titanium-doped 4H-SiC (P6_3mc) with [Ti_C] = 7.6×10²⁰ cm⁻³ (1.56% of that sublattice), neutral dopants periodically arranged on quasi-cubic sites (4 Si neighbors, C_s symmetry), undoped lattice constants from r2SCAN, SOC omitted by DFT-r2SCAN (remark: not checked against measurements) -> calculated mean energy of the lowest Ti d level in the gap (above the valence band edge) 1.06 eV, calculated bottom of the lowest Ti d level in the gap (above the valence band edge) 0.92 eV, calculated top of the lowest Ti d level in the gap (above the valence band edge) 1.20 eV, filling of the lowest Ti d level in the gap 100 %, share on Ti of the lowest Ti d level in the gap 45 %